ZrGeSiO₆ (No. 3)
functional: GGA-PBE
computed band gap: 4.5 eV

LiCaAlP₂ (No. 47), ε_biax = -2.25% in the (001) plane
functional: GGA-PBE
lattice constant a: 3.730 Å
lattice constant b: 4.898 Å
lattice constant c: 6.494 Å
density: 1.903 g/cm³
mean distance to the nearest neighbour: 2.559 Å
shortest distance from Al to its first shell of neighbours: 2.443 Å

ScGaAlN₃ (No. 107)
functional: HSE
computed smallest direct gap: 1.977 eV

Hf5Al2C3 (R-3m)
functional: PET-OMAD-S (machine-learned potential)
remark: without LO-TO splitting
highest zone-center phonon frequency: 606 cm-1

Sc₂Ge₂Se₅ (No. 164)
functional: rev-vdW-DF2
mean electron effective mass: 0.24 m_e

MgZn2O3 (P3m1), +0.75% biaxial strain in the (0001) plane
functional: vdW-DF-cx
remark: without LO-TO splitting
highest zone-center phonon frequency: 585 cm-1

alpha-vanadium pentoxide
functional: GGA-PBEsol
mean electron effective mass: 2.68 m_e

m-hafnium oxide
functional: r²SCAN+D3(BJ)
formation energy: -3.8 eV/atom
experimental value: formation enthalpy = -1113 kJ/mol (monoclinic, 298 K)